Simulation summary

We ran DFT-HSE06 on Rb2K2Mg4Bi3Sb (#107) (remark: doubtful: it includes the strain energy of another functional's geometry) and found that its energy of mixing from RbKMg2Bi2 and RbKMg2Sb2 in the P4mm structure is 1.272 meV/atom. When RbKMg2BiSb (#44) is calculated with r²SCAN+rVV10 (remark: doubtful: it includes the strain energy of another functional's geometry), the energy of mixing from RbKMg2Bi2 and RbKMg2Sb2 in the P4mm structure is 1.536 meV/atom.